W adatom on a free-standing 1T-SnS₂ monolayer containing a single top-layer S vacancy; RPBE on r2SCAN+rVV10 geometries (remark: not checked against measurements; may not be converged; a trap on the path costs more to leave; from below, a trap on the path costs more to leave); through-layer migration barrier for an atom landing on the upper face, relative to its landing site: 0.38 eV; through-layer migration barrier for an atom landing on the lower face, relative to its landing site: 0.19 eV
fcc Cu(111) – a-W₂C – fcc Cu(111) junction, a-W₂C melt-quenched and about 10 Å thick, lowest-energy one of 3 small samples, layers from the bottom up, close-packed rows in parallel, electrodes twinned; r2SCAN + Landauer transport (remark: this method missed its lab check on sharp joins of pure metals; a learned potential made the glass); specific resistance: 2.31 fΩ m²; mean electron reflection probability: 72.1 %; Landauer–Büttiker conductance per unit area: 0.3114 ×10¹⁵ S/m²